First-principles data

ZnPbP2 [I-42d]
functional: DFT-HSE06
CBM effective mass: 0.04 mₑ

LaCuO2 [P63/mmc]
functional: AM05
CBM effective mass: 0.85 mₑ

Sr2RuH6 [Fm-3m]
functional: optB88-vdW
CBM effective mass: 0.73 mₑ

AlGa3Se4 [C2]
functional: r²SCAN+D4
CBM effective mass: 0.25 mₑ

Al3P2As [P63mc]
functional: TM
CBM effective mass: 0.35 mₑ

Ca2GeTe2F2 [P-4m2]
functional: SCAN+rVV10
CBM effective mass: 1.63 mₑ

InAl5As3P3 [P3m1]
functional: r²SCAN-L
CBM effective mass: 0.35 mₑ

In3AlSbPAs2 [Cm]
functional: DFT-r2SCAN
remark: doubtful: the gap is so narrow that the bands may be inverted
CBM effective mass: 0.05 mₑ

Sr3Al2O6 [I4/mmm]
functional: DFT-PBEsol
CBM effective mass: 0.55 mₑ

RbPN2 [Fd-3m]
functional: GAM
CBM effective mass: 0.44 mₑ

lead metaniobate [C2/m]
functional: DFT-PBEsol
CBM effective mass: 0.94 mₑ

Zr3GeO8 [C2/m]
functional: TASK
CBM effective mass: 0.68 mₑ

Li2ScGaTe4 [I-4]
functional: DFT-r2SCAN
CBM effective mass: 0.62 mₑ

Cu2MnSiSe4 [Fmm2]
functional: DFT-r2SCAN
CBM effective mass: 0.32 mₑ

LaSc2H3At6 [Cm]
functional: DFT (LDA)
remark: doubtful
CBM effective mass: 0.95 mₑ

Mg2VI6 [P-31m]
functional: rev-vdW-DF2
CBM effective mass: 1.46 mₑ